| compound | space group | system | functional | remark | result |
|---|---|---|---|---|---|
| KLiBiF6 | P-31c | - | r²SCAN | - | distance between the nearest lithium and fluorine atoms 2.05 Å; distance between the nearest bismuth and fluorine atoms 2.14 Å; distance between the nearest potassium and fluorine atoms 2.67 Å |
| AuInI4 | I-4 | 197Au Mössbauer parameters | r2SCAN+rVV10 | - | Au Mössbauer ΔE_Q 0.05 mm/s; gold electric field gradient (V_zz) 0.48 ×10²¹ V/m²; η_Q(Au) 0.00 |
| spodumene (LiAlSi2O6) | - | point defect Ti_Al, growth conditions most conducive to defect formation | r2SCAN with HSE06 band edges | - | defect formation energy at mid-gap -0.18 eV |
| Ca2FeCoB2 | P-4m2 | - | r2SCAN + SOC | - | anisotropy constant K -0.33 MJ/m³; E_MAE -0.21 meV per magnetic atom |
| melt-quenched amorphous Si4N2O5 | - | point defect C_N, site-to-site average | HSE06 | this method missed its lab check in oxides; a learned potential made the glass; HSE06 spreads holes too much in silica; only 3 of 6 sites gave a value | vertical defect level above E_v, charge state +2 to +1 2.58 eV; vertical transition level (+2 → +1), depth below the conduction band minimum 2.99 eV |
| K2CdP2O7 | C2/c | calculated at 300 K | r²SCAN | - | median mean free path (MFP) of heat-conducting phonons 6.9 nm; median phonon scattering time for heat-carrying modes 3.0 ps |
| SrAuScS3 | Pnma | - | r²SCAN | - | gold electric field gradient (V_zz) 23.3 ×10²¹ V/m²; η_Q(Au) 0.10 |
| Ba3Al2 | Cmmm | - | r²SCAN | - | spin polarisation P(E_F) -12 % |